Crystal & Space group & System & Functional & Remark & Result \\
\hline
wurtzite Ga0.67Sc0.33N(0001) capacitor with Ti-terminated TiB2(0001) electrodes under short-circuit boundary conditions & - & 8 cation planes, zigzag-chain ordered alloy of the minority cation, AlB2-type TiB2 clamped to the film's in-plane lattice parameter, single-domain film & PBEsol on r2SCAN+rVV10 geometries & the same calculation in r2SCAN+rVV10 missed its lab check; the electrode is strained by up to 5.3%; an interface reacted; rough, as the potential in the film isn't linear; includes any change in the interface's bonding & change in the interfacial barrier EC − EF on ferroelectric switching (P away from minus toward the electrode) -0.34 eV \\
the gas-phase dissociative ionization e⁻ + Te(NMe2)2 → Te(NMe2) + NMe2⁺ (rearranged) + 2 e⁻ & - & - & B2GP-PLYP-D3(BJ)//ωB97X-D3(BJ) & not checked against measurements & 0 K thermochemical limit for the reaction 7.48 eV \\
non-crystalline In–Ga–Zn oxide with [In]:[Ga]:[Zn] = 3:1:1 & - & In atom (bonded to 6 O; 2.65 Å from the defect) at interstitial H (charge +1; as a hydroxyl; nearest metals Zn at 2.3 Å, In at 2.6 Å, In at 2.6 Å, In at 2.6 Å and In at 3.0 Å) & r²SCAN & such values missed their lab check, which had only other elements; a learned potential made the glass; the structure isn't a minimum in HSE06; includes a lasting rearrangement of the glass & ¹¹⁵In quadrupolar coupling constant C_Q -178 MHz; asymmetry parameter η of the electric field gradient tensor 0.48 \\
W & Im-3m & ordered alloy with Cd on 1 of 16 W sites, neutral W15Cd cell of symmetry Pm-3m, in tension along [100], other stresses relaxed & r²SCAN & - & energy relative to the unstrained structure at 15% tensile strain 243.9 meV per atom; energy relative to the unstrained structure at 17.5% tensile strain 297.8 meV per atom; energy relative to the unstrained structure at 18.8% tensile strain 324.3 meV per atom; energy relative to the unstrained structure at 20% tensile strain 349.1 meV per atom \\
wurtzite ZnO & - & Sn-Si pair (Sn_{Zn}–Si_{Zn}), charge +2, Cs symmetry, local vibrational mode: the highest of 6, mainly a stretch of O-Si & HSE06 at r2SCAN's lattice & its lab check passed, but had no case like this & ω_harm 924 cm^-1 \\
4H-SiC & - & Sc-P pair (Sc_{Si}–P_{C}), 4H structure, net charge 0, at the C position with 4 Si atoms 1.89 Å away and the Si position with 4 C atoms 1.88 to 1.89 Å away & r²SCAN & - & average Bader charge of 3 C atoms 2.4 Å from the defect center -2.62 e; average Bader charge of 3 Si atoms 2.8 Å from the defect center 2.65 e; average Bader charge of 4 C atoms 3.4 Å from the defect center -2.74 e; Bader atomic charge at a single C site (distance to defect centre: 3.6 Å) -2.65 e; average Bader charge of 3 Si atoms 3.6 Å from the defect center 2.71 e; Bader atomic charge at a single Si site (distance to defect centre: 4.5 Å) 2.72 e \\
α-Al2O3 & - & Si on the Al site (Si_{Al}), N↑ − N↓ equivalent to 0 μB at q = -1 and 1 μB at q = -2 & HISS & it has rearranged away from the named sites; such barriers missed their lab check, and real ones can be far lower & classical electron-capture energy barrier from the crossing of the configuration-coordinate curves, initial charge -1 0.39 eV \\
a Ga dangling bond (backed by three N) near the interface of SiO2 on the polar faces of GaN & - & 0.7 Å into the GaN from interface 1, the Ga face, (0001), of GaN against SiO2, total charge 0, reaction: among the atoms of Ga-H + HF, a step that breaks Ga-O and F-H and forms Ga-F and H-H & r²SCAN & one path at one site in one model; a more direct path may be much lower; the H2 is bound to the site; an end point may not be fully relaxed; the top is that of the reactants' approach, before the bond breaks; more than one step, with one saddle converged; the path dips below its end; only H's modes are counted, with one too many at the saddle; not checked against measurements & zero-point energy correction to the forward activation energy, with hydrogen -0.021 eV; zero-point correction to the forward migration or reaction barrier for ²H -0.015 eV; ΔZPE‡_rev (H) 0.057 eV; change in reverse barrier height due to zero-point energy, D case 0.040 eV; ZPE correction to the reaction energy (H) -0.078 eV; zero-point energy contribution to ΔE of reaction, with deuterium -0.055 eV \\
wurtzite GaN & - & Mg-Ca pair (Mg_{Ga}–Ca_{Ga}), most stable configuration of each charge state & DD-r2SCAN & the pair may not be bound; not checked against measurements & relaxation volume of the defect with charge -2, electron chemical potential at the VBM 14.6 Å3; relaxation volume in charge state -2 with the Fermi level at the conduction band minimum 2.6 Å3; slope of defect formation energy vs. (001) biaxial tensile strain, charge state -2, Fermi level at VBM -300 meV/%; strain derivative of the defect formation energy for uniaxial stress along [100] (tensile strain positive), charge state -2, EF at the VBM, minimum over defect orientations -102 meV/%; max ∂E_form/∂ε for [100] uniaxial stress, tension positive, maximum taken over orientations, charge state q = -2, εF = VBM -100 meV/% \\
breakdown of CH3NC(CH3)(O)NCH3 already adsorbed on copper (111) into CH3NC(CH3)O* and CH3N* & - & - & harmonic transition-state theory on rev-vdW-DF2 & this method missed its lab check on barriers & lg(k_fwd/s⁻¹) at 200 °C 10.4; lg(k_fwd/s⁻¹) at 300 °C 11.0; lg(k_fwd/s⁻¹) at 400 °C 11.4; base-10 logarithm of the per-site reverse rate constant in s⁻¹ at 300 °C and unit coverages -3.7 \\
the gas-phase reaction CoCp2 + Si(NH2)4 → Co(NH2)Cp + Si(NH2)3(cyclo[CHCHCHCHCH]) & - & second reactant: a molecular model of an amino group; surface modeled: silicon nitride & ωB97M-V//ωB97X-D3(BJ) & another of the model's groups binds in the highest saddle, which may lie too low & tunneling factor κ_tun (Eckart model) at the highest TS, 100 °C, quartet spin state 1; tunneling factor κ_tun (Eckart model) at the highest TS, 200 °C, quartet spin state 1; tunneling factor κ_tun (Eckart model) at the highest TS, 300 °C, quartet spin state 1; tunneling factor κ_tun (Eckart model) at the highest TS, 400 °C, quartet spin state 1 \\
zinc blende GaAs & - & Te-As pair (Te_{As}–As_{Ga}), charge 0, spin 1/2, about C3v symmetry, nucleus: Ga with 4 As at 2.45 to 2.46 Å, 8.11 Å from the atom with the most spin, mean of 6 alike & r2SCAN on HSE06 geometries & - & net spin within the atom's Voronoi cell 0.006 electrons \\
initially bare cubic TaN(100), then modified (added Cl: 2.6 per nm²) & - & recoil ejection of Cl from the surface, PKA: outermost Cl with 1 Cl–Ta bond to the surface, direction: outward normal, cell: 0.77 nm², temperature: 0 K & r2SCAN molecular dynamics & not checked against measurements & estimated asymptotic outward kinetic energy of Cl for an initial recoil energy of 6.755 eV 2.21 eV \\
α-cristobalite SiO2(101) with 4.9 single silanols per nm² & - & band of the bend of OH bonded to Hf (mixed with the Hf-O stretch of OH bonded to Hf; torsion of OH bonded to Si; the lower in wavenumber of 2 such; one mode per cell) at the reacting site before the step O-HfCl(OH)2* + H2O → O-Hf(OH)3* + HCl (earlier: HfCl4 binds at O-H and loses Cl as HCl, then H2O replaces the grafted group's Cl with OH, releasing HCl (twice)), 1.6 nm² cell & PBEsol & not checked against measurements; rough, from few k-points & total in-plane IR intensity per cell (both components added) 100 km/mol \\
(0001) surface of β-Si3N4 bearing 6.0 OH and 6.0 NH per square nanometer & - & band of the N-H stretch of weakly hydrogen-bonded NH bonded to two Si (one mode per cell) at the reacting site after the step O-H* + HfCl4 → O-HfCl3* + HCl, slab model with a cell area of 1.5 nm² & PBEsol & such values missed their lab check in r2SCAN+rVV10; the product may have lower forms & harmonic vibrational wavenumber ν̃ 3369 cm^-1 \\
bare (-111) surface of monoclinic HfO2 & - & reaction N2H4 → NHNH2* + H* (dissociative adsorption), computational cell spanning 1.31 nm^2 & RPBE//r2SCAN+rVV10 & not checked against measurements & reactant adsorption energy (negative if bound) -0.95 eV; ΔE from reactants at infinite separation to product -0.15 eV; reaction energy referenced to the separated reactants, for the most favourable site found -0.70 eV \\
RuCp2 adsorbed on Al-terminated RuAl(100) & - & - & RPBE//rev-vdW-DF2 & the same calculation in rev-vdW-DF2 missed its lab check & binding energy to the surface (negative if bound) 0.17 eV \\
SiHCl3 adsorbed on Si-terminated MnP-type RhSi(011) (axes b < a < c) precovered with 3.8 PF3 per nm² & - & 1.58 nm² cell & rev-vdW-DF2 & - & adsorbate net charge from Bader charge analysis 0.02 e; work-function difference between the surface with and without the adsorbate -0.19 eV; ω_max of the adsorbate (harmonic) 2236 cm^-1 \\
hydroxylated (0001) surface of hexagonal La2O3 with 10.0 OH groups per nm² & - & Al atom (in C2H5Al; bonded to C, and to 3 O of the surface) of the adsorbed product of the step O-H* + O-AlEt2* → (O)2AlEt* + C2H6 (earlier: AlEt3 monomer binds at O-H and loses Et as C2H6), adsorbed at an areal density of 0.83/nm² & HSE06 ΔSCF on r2SCAN+rVV10 geometries & not checked against measurements; one of several forms of this termination; the surface is metastable, as it has a lower form; the product may have lower forms; a little less sure, as it converged slowly & Al 2p3/2 CLS (reference: Al coordinated to 3 C in a free Et3Al molecule) -2.83 eV \\
polar orthorhombic (Pca21) Hf0.5Zr0.5O2 with Ti on 12.5% of the cation sites & - & uniform switching through the tetragonal structure, (001) film, ε_biax = 0%, one quasirandom Hf14Zr14Ti4O64 cell & PBEsol & not checked against measurements; the tetragonal structure is distorted & ferroelectric switching energy barrier 50.1 meV per formula unit; energy of the switched state referenced to the as-built state, dopants staying on the same sites 2.9 meV per formula unit; Ps along c (ΔP/2) 54.3 μC/cm2 \\
CH3F/Ti5Si3(0001) with mixed Si/Ti termination & - & - & r2SCAN+rVV10//rev-vdW-DF2 & the same calculation in rev-vdW-DF2 missed its lab check on binding energies; run without spin, with rev-vdW-DF2's change with spin added; the program warned about an electronic state & G_ads (harmonic), 10 Pa, 200 °C 0.41 eV; G_ads (harmonic), 10 Pa, 300 °C 0.62 eV; G_ads (harmonic), 10 Pa, 400 °C 0.83 eV \\
(0001) surface of LaF3 & - & ligand transfer F* + SiF2Cl2 → Cl* + SiF3Cl, which hands Cl to a top La atom (originally bonded to 9 F), in-plane supercell area: 1.33 nm2 & r2SCAN+rVV10 & other bonds change too & chlorine-lanthanum distance in the transition-state geometry, for the bond that forms 2.91 Å; silicon-fluorine distance in the transition-state geometry, for the bond that forms 1.64 Å; Si-Cl separation at the saddle point (bond broken in the reaction) 2.34 Å; F-La separation at the saddle point (bond broken in the reaction) 3.46 Å; lower bound on the barrier's imaginary frequency along the reaction coordinate at the transition state 40 cm^-1 \\
abstraction ZrF4(g) + GeH3(g) → ZrF3(g) + GeH3F(g) & - & - & PBE0-D3(BJ)//ωB97X-D3(BJ) & the same calculation in ωB97M-V missed its lab check on transition metals' reaction enthalpies & reaction enthalpy ΔHr (298 K) 120.6 kJ mol⁻¹ \\
Ru2Al3 & I4/mmm, #139 & freestanding (001) thin film (t = 2.14 nm), 15 atomic layers thick, terminated on each side by Al 1.26 Å above the next Ru plane before relaxation, current in the [110] direction at 300 K & PBEsol + non-self-consistent spin-orbit coupling on rescaled r2SCAN geometries & not checked against measurements & ballistic conductance per width G/W at -0.2 eV relative to the Fermi level 16.3 G₀/nm; ballistic conductance per width G/W at -0.1 eV relative to the Fermi level 14.7 G₀/nm; ballistic conductance per width G/W at +0.1 eV relative to the Fermi level 12.6 G₀/nm; ballistic conductance per width G/W at +0.2 eV relative to the Fermi level 11.6 G₀/nm \\
γ-InSe (R3m) doped with N on 6.25% of the Se sites (1.1×10²¹ cm⁻³) & - & layered bulk, ordered neutral dopant array, 3m site with 3 nearest In in its layer's upper half along z, undoped-host r2SCAN+rVV10 cell, no SOC & LAK on r2SCAN+rVV10 geometries & not checked against measurements; another form is close in energy, and other methods may prefer it; its carriers are neither clearly free nor bound & change in energy on doping of the lowest component of the split majority-spin conduction band edge -0.288 eV; fraction of the majority-spin conduction-band-edge spectral weight in the lowest of its split levels 78 %; energy shift upon doping of the second-lowest majority-spin level of the split conduction band minimum 0.493 eV; second-lowest split CB-edge level spectral weight, majority spin 13 % \\
Al3Sc & Pm-3m, #221 & L12 phase, uniaxially compressed along [110] with the remaining stresses relaxed to zero & PBEsol & - & compressive Cauchy stress at a compressive strain of 0.8% 1.56 GPa; compressive Cauchy stress at a compressive strain of 2% 4.07 GPa; compressive Cauchy stress at a compressive strain of 4% 8.75 GPa; compressive Cauchy stress at a compressive strain of 6% 14.6 GPa; compressive Cauchy stress at a compressive strain of 8% 21.5 GPa; compressive Cauchy stress at a compressive strain of 10% 29.4 GPa \\
HfZrO4 & Pc, #7 & Ta-Al pair (Ta_{Hf}–Al_{Hf}), polar orthorhombic phase, Hf and Zr in alternate (001) planes, charge -1, spin 1/2, about C1 symmetry, nucleus: Hf with 7 O at 2.04 to 2.26 Å, 3.78 Å from the atom with the most spin & DD-PBE0 on HSE06 geometries & hardly checked against measurements for such a metal; the isotropic part lacks core polarization & A_iso(¹⁷⁷Hf) 2.39 MHz; ¹⁷⁷Hf anisotropic hyperfine parameter b (A∥ = a + 2b) 0.41 MHz \\
Rh & Fm-3m & cleavage through a sheet of W on Rh sites in the (111) plane, 4.0 W per nm² or 1 per 4 primitive cells of the plane, neutral cell, cut between atomic planes 2.19 Å apart & r²SCAN & r2SCAN probably overstates the clean faces' magnetism & normal traction Tn at rigid opening δ = 0.25 Å 31.6 GPa; normal traction Tn at rigid opening δ = 0.45 Å 37.5 GPa; normal traction Tn at rigid opening δ = 0.65 Å 35.8 GPa; normal traction Tn at rigid opening δ = 0.9 Å 29.9 GPa; normal traction Tn at rigid opening δ = 1.4 Å 16.9 GPa; normal traction Tn at rigid opening δ = 2.2 Å 5.48 GPa \\
H3PO4-promoted aqueous hydrolysis of the Si-Si bond of SiF3-SiH3 (Si cluster model) & - & 3 additional explicit H₂O, etchant at 1 mol L⁻¹, associative reaction path & r2SCAN-D4/SMD//B3LYP-D4 & this method missed its lab check & ΔG‡ at 25 °C (maximum rise in G from the reactants or any prior minimum) 105.2 kJ mol⁻¹; log10 of the Eyring rate constant per bond (s⁻¹) at 25 °C and 1 M etchant -5.6 \\
reaction of Zr(OH)2F2 with H2O to form Zr(OH)3F and HF in the gas phase & - & - & collision-limit rate theory on ωB97M-V//ωB97X-D3(BJ) & this method missed its lab check on rates; no saddle was found, and the real rate may be far lower & log10 of an upper bound on the high-pressure-limit rate coefficient in cm³ molecule⁻¹ s⁻¹ at 100 °C -16.3; log10 of an upper bound on the high-pressure-limit rate coefficient in cm³ molecule⁻¹ s⁻¹ at 200 °C -14.7; log10 of an upper bound on the high-pressure-limit rate coefficient in cm³ molecule⁻¹ s⁻¹ at 300 °C -13.6; log10 of an upper bound on the high-pressure-limit rate coefficient in cm³ molecule⁻¹ s⁻¹ at 400 °C -12.9 \\
fluorinated anatase TiO2(101) with 5.2 terminal and 5.2 bridging F per nm² & - & etch step *TiF + *O + HF(g) + H2O(g) → *TiF-F + *O-H + H2O(g), where F is shared with Ti (HF splitting its H-F bond over TiF and O, with H2O as the proton's relay), at a site with one Ti that starts bonded to O at 1.86, O at 1.93, O at 1.93, O at 1.96, O at 2.00 and F at 1.98 Å, 1.16 nm² cell & HSE06-D3(BJ)//r2SCAN+rVV10 & not checked against measurements; the product is barely a minimum & reaction energy ΔEr (free reactants to adsorbed products, desorption excluded) -0.01 eV; energy required to desorb the volatile reaction product 0.70 eV \\
single Ir atom adsorbed at the B step edge (triangular microfacet) of Au(111) & - & - & PBEsol & the same calculation in r2SCAN+rVV10 missed its lab check on metal adatoms; the adatom is metastable, as it's lower once it enters or rearranges the surface; functionals disagree on its spin & adatom adsorption energy at the lower step edge, referenced to the isolated atom (negative if bound) -5.466 eV \\